DFT results

[r2SCAN+rVV10] isolated slab with 8 metal-atom layers built from bulk P21/c Hf0.5Zr0.5O2 in the (011) orientation, Hf and Zr in alternate planes, at +1.5% biaxial strain, bare (remark: not checked against measurements; the k-mesh can miss a band edge): ionisation energy I measured to the upper of the slab's two vacuum levels = 6.27 eV, ionisation energy I measured to the lower of the slab's two vacuum levels = 6.24 eV, electron affinity (EA) at the higher-vacuum-level face = 2.18 eV, EA (lower-vacuum-level face) = 2.14 eV, calculated electronic band gap (counting any surface states) = 4.1 eV
[r2SCAN + T-matrix and Boltzmann transport] GaN, fluorine interstitial defect, charge -1, no free-carrier scattering, 1e20 defects/cm³, 300 K, relaxation-time approximation (remark: this method missed its lab check on dopants that give free carriers; the defect's scattering is probably a little low): phonon frequency f_50 at 50% of the accumulated κ_ph = 2.5 THz, phonon MFP at 50% thermal conductivity accumulation = 550 nm
[ωB97M-V//r2SCAN+rVV10] amorphous SiO2 with 4.1 OH per nm², reaction Ru(chd)(CO)3 → Ru(chd)(CO)2* + CO (Ru(chd)(CO)3 = tricarbonyl(1,3-cyclohexadiene)ruthenium) at a full inhibitor layer of butylphosphonic acid (bound by BuPO3H2 + OH* → PC4H10O3* + H2O; 3.4 per nm²), less one molecule per cell,, 1.45 nm² cell (remark: not checked against measurements; one patch of a glass that a learned potential made; the slab has a lower form): ΔE_r for forming the adsorbed products from the non-interacting reactants = 0.65 eV, overall reaction energy, separated reactants to separated products = 0.83 eV
[DFT-r2SCAN] amorphous In-Ga-Zn-O (In:Ga:Zn = 2:1:1), O atom (bonded to 4 In; 3.02 Å from the defect) at interstitial H (charge +1; as a hydroxyl; nearest metals In at 2.6 Å, Ga at 2.6 Å, In at 2.6 Å, Ga at 2.6 Å and In at 2.9 Å) (remark: such values missed their lab check; a learned potential made the glass; includes a lasting rearrangement of the glass): ¹⁷O quadrupolar coupling constant C_Q = -2.66 MHz, EFG tensor asymmetry = 0.24
[r2SCAN+rVV10//rev-vdW-DF2] the reaction Al(N(CH3)2)2* → Al(N(CH3)2)* + N(CH3)2* on Al/Rh-terminated RhAl(110) (remark: the same calculation in rev-vdW-DF2 missed its lab check): forward activation barrier from the adsorbed reactant = 0.70 eV
[RPBE + defect scattering theory] Al3Hf (I4/mmm, No. 139), oxygen interstitial defect, D022 structure (remark: not checked against measurements; another form has nearly the same energy): isotropic average of the dilute-limit defect resistivity per at.% = 21.5 μΩ cm per at.%
[r2SCAN+rVV10] amorphous Si3N4 substrate covered with NH2 at 4.3 per nm² and NH at 4.3 per nm², etch step (*N)3Si(NH2) + HF(g) → (*N)3SiF + NH3(g) (HF replacing NH2, with a neighbouring group of the surface as the proton's relay), at the Si that starts bonded to N at 1.73, N at 1.73, N at 1.79 and N at 1.79 Å, whose 1.73 Å bond breaks, 1.16 nm² cell (remark: its edge-sharing tetrahedra may be unusually reactive; one patch of a glass that a learned potential made; one site of one small amorphous model; the surface is metastable, as it has a lower form): bond length d_Si–F in the product for the bond formed in the reaction = 1.60 angstrom, bond length d_N–H in the product for the bond formed in the reaction = 1.01 angstrom
[ωB97M-V//ωB97X-D3(BJ)] gas-phase dissociative ionization e⁻ + CoMe(CO)2 → Co(CO)2 + CH3⁺ + 2 e⁻ (remark: not checked against measurements; the double hybrid and the other functionals disagree): thermodynamic threshold energy at 0 K = 11.70 eV
[r2SCAN+rVV10] 180° wall with an (100) wall plane in the polar o-phase (Pca2_1) of HfO2, with the tetragonal pattern reversed and the polar layers in register, at +2% biaxial strain across the polar axis (remark: not checked against measurements): γ_DW = 348.9 mJ/m², energy barrier for rigid translation of the entire wall by one step, O crossing the cation plane = 18.8 mJ/m², polarization jump across the wall, with O passing through the cation plane = 141.3 μC/cm², interfacial expansion normal to the DW = -10 pm
[HSE06 on r2SCAN+rVV10 geometries] antipolar Pbca phase of HfO2 with 6.25% cation-site Y and 3.12% anion-site F substitution, stress-free, one quasi-random Hf30Y2O62F2 cell (remark: not checked against measurements): relative energy with respect to the ferroelectric Pca2_1 phase = -10.6 meV per formula unit
[BEEF-vdW on rescaled rev-vdW-DF2 geometries] one Mn atom filling a monovacancy 2.5 Å beneath the Cu(110) surface (remark: the same calculation in rev-vdW-DF2 missed its lab check on pure metals): substitution energy relative to an isolated Mn atom and bulk Cu = -3.02 eV, solute segregation energy (zero at the corresponding site 3.7 Å deep, negative where this site is more stable) = -0.09 eV
[RPBE on r2SCAN geometries] TiSi2 (Fddd), Mo migration by the vacancy mechanism, on Ti's site, paired with a vacancy of Ti, axes a < b < c (remark: not checked against measurements): binding energy of the solute–vacancy pair (positive values mean binding) = 0.12 eV
[RPBE//r2SCAN+rVV10] clean strained-Si (001) surface (2×1, −1.5% in-plane strain), reaction SiH4(g) → SiH3* + H* (dissociative adsorption) at the two atoms of one dimer (bare Si and bare Si), 2.29 nm² cell (remark: r2SCAN+rVV10 missed its lab check on barriers): ΔE‡ (from the adsorbed state) = 0.32 eV, saddle-point energy relative to the separated reactants = 0.33 eV, reverse activation barrier E_a(rev) = 1.98 eV
[binary-encounter-Bethe (BEB) theory on Hartree-Fock orbitals with an ωB97M-V threshold] gaseous LuMe, name: methyllutetium (remark: not checked against measurements; Hartree-Fock's electronic state may differ from DFT's): total electron ionization (EI) cross-section maximum = 8.53 Å², electron kinetic energy at the ionisation cross-section peak (E_peak) = 58 eV
[LAK on r2SCAN geometries] amorphous In-Ga-Zn-O (In:Ga:Zn = 3:1:1), In atom (bonded to 6 O; 3.07 Å from the defect) at interstitial H (charge -1; as a hydroxyl; nearest metals In at 2.5 Å, Zn at 2.7 Å, In at 2.7 Å, In at 2.8 Å and In at 3.1 Å) (remark: such values missed their lab check, which had only other elements; a learned potential made the glass; it may ionize in a larger cell; metals trap two of the electrons, and in HSE06 such forms are almost never as stable as charge +1; includes a lasting rearrangement of the glass): quadrupole coupling constant C_Q of ¹¹⁵In = 88 MHz
[DFT-r2SCAN] Mo on Ru's site in amorphous Ru50Ti50, mean over sites (remark: not checked against measurements; a learned potential made the glass; sites were chosen for an easy hop of the host's atom): E_b(solute–V_Ru), neighbouring pair, positive for attraction = -0.12 eV, energy barrier for hopping into an adjacent Ru vacancy = 0.58 eV
[PBE0-D3(BJ)//ωB97X-D3(BJ)] gaseous TaCl4(dmp), name: tetrachloro(3-dimethylaminopropyl)tantalum (remark: not checked against measurements): ionisation energy (vertical) = 9.14 eV, EA (vertical) = 1.57 eV, AEA = 1.84 eV, anion VDE = 2.10 eV
[DFT-r2SCAN] H_i in a melt-quenched a-InGaZnO4 model, dT/dt = -270 K/ps during the quench, 168-atom sample no. 3 (remark: a learned potential made the glass; not checked against measurements; the RPA puts such levels lower in energy; the trap may ionise in a larger cell): E_c − E(+1/-1), lowest-energy site for each charge state = -0.91 eV
[DFT-HSE06] α-Al2O3 (R-3c), As on O's site, charge 0, spin 1/2, about C2 symmetry, nucleus: Al with 6 O at 1.86 to 1.97 Å, 4.72 Å from the atom with the most spin, mean of 2 alike: ²⁷Al nuclear quadrupole coupling constant (NQCC) = 1.91 MHz, asymmetry parameter of the electric-field-gradient (EFG) tensor = 0.20, N↑ − N↓ in the atom's Voronoi cell = 0.006 electrons, atomic s spin population ρ_s (PAW sphere) = 0.001 electrons, atomic p spin population ρ_p (PAW sphere) = 0.003 electrons, atomic d spin population ρ_d (PAW sphere) = 0.001 electrons
[DFT (LDA)] TiO2:Ga (rutile, 2 Ga_Ti + 1 V_O in 8 f.u.), lowest arrangement found, (110) film clamped to the lattice of MoO2, space group P1 (remark: not checked against measurements; for one orientation of the dopants): energy of the strained cell relative to the stress-free cell = 184.2 meV per formula unit, average in-plane normal stress (positive in tension) = -5.0 GPa, basal-parameter misfit strain imposed on the film plane (+ tensile, − compressive) = 5.82 %, in-plane epitaxial strain applied through c (positive for tension) = -6.38 %
[rev-vdW-DF2] elementary step C2H5* + * → CH3CH* + H* on Mo(321) (remark: this method missed its lab check): forward activation barrier from the adsorbed reactant = 0.79 eV
[DFT-r2SCAN] amorphous In-Ga-Zn-O (In:Ga:Zn = 1:1:4), O atom (bonded to 4 Zn; 2.66 Å from the defect) at interstitial H (charge -1; as H on metal; nearest metals Zn at 1.7 Å, Zn at 1.8 Å, Zn at 2.2 Å, Zn at 2.7 Å and Zn at 2.9 Å) (remark: not checked against measurements; a learned potential made the glass; usually not the lowest form at this charge; without the cell's charged background, about 0.2 eV higher per unit of positive charge; with the core hole its sign may differ): O 1s binding energy shift in the initial-state approximation, relative to the O mean in the pristine film = 0.01 eV, O 1s BE shift (initial state only, same atom, defective minus pristine) = -0.07 eV
[PBE0-D3(BJ)] gas-phase reaction ZrCp2I2 → ZrCp2I + I (remark: not checked against measurements): bond-breaking enthalpy at 298 K = 281.8 kJ/mol, ΔS_rxn at 298 K and 1 bar = 142 J/(mol K)
[ωB97X-D3(BJ)] gaseous ZnH(OiPr)⁺, doublet, cation of: hydrido(isopropoxo)zinc: zero-point energy = 2.782 eV